{"compound": "Sc6VO12", "space_group": "R-3", "system": "(14-50) surface, ending in 2 O over Sc6VO8", "method": "r2SCAN meta-GGA", "surface energy [J/m2]": 1.01}